Simulation summary

| Crystal | Symmetry | Case | Method | Remark | Result | experimental value |
|---|---|---|---|---|---|---|
| Ca$_{2}$Mg$_{3}$Ir | P6$_{3}$/mmc, no. 194 | - | GGA-PBEsol | without LO-TO splitting | highest zone-center phonon frequency 366 cm-1 | - |
| MnAuO$_{3}$ (1 0 0) | P2$_{1}$/m, no. 11 | 4.4 Å film | HSE | not the ground state | net magnetic moment 0.80 μB/atom | - |
| Cu2SiS3 | Cm | Cl substituting for S (next to 3 Cu and 1 Si), 1 in 18 | DD-r2SCANH | - | calculated widest gap near the Fermi level 1.368 eV; calculated gap between filled and empty levels 1.368 eV; net spin moment of the cell 1 μB; largest spin moment on one atom 0.188 μB | undoped Cu2SiS3 (phase not stated): band gap 2.56 eV |
| Ca2MnRe3O16 | Cm | - | GAM | doubtful: it includes the strain energy of another functional's geometry | formation energy -1.62 eV/atom | - |
| Cs2PtIClBr2 | Pm | - | WC | doubtful: it includes the strain energy of another functional's geometry | energy of mixing from Cs2PtCl2Br2 and Cs2PtI2Br2 in the Pmm2 structure 1.493 meV/atom | - |
| La6Ag2Zn | P-3m1 | - | GGA-PBEsol | - | volume 28.7 Å³/atom | - |
| Mg$_{2}$Pb$_{3}$Se$_{3}$TeS | Imm2, no. 44 | - | HSE | - | median energy of the optical transitions 3.541 eV | - |
| In$_{4}$GaAsSb$_{4}$ (11$\bar{2}$0) | R3m, no. 160 | 4.5 Å film | GGA-PBEsol | - | surface energy 0.38 J/m2 | - |